DFT results

amorphous SiO₂ with an OH coverage of 4.1 nm⁻², etch step (*O)2SiF2 + HF(g) + H2O(g) → (*O)SiF3 + *OH + H2O(g) (HF breaking the Si-O back bond, with H2O as the proton's relay), initial bond lengths at one Si site: Si–F 1.58 and 1.58 Å, Si–O 1.59 and 1.61 Å, cell area 1.45 nm²
functional: ωB97M-V//r²SCAN+rVV10
remark: not checked against measurements; one patch of a glass that a learned potential made; one site of one small amorphous model; the reference surface relaxed to a lower form; the surface is metastable, as it has a lower form
E_coads of both molecules before reaction (negative if bound): -1.16 eV
ΔEr from isolated reactants to desorbed products: -0.33 eV
lowest reaction energy found among the sites, separated reactants to separated products: -0.48 eV
energy of the adsorbed product state with respect to the separated reactants: -1.02 eV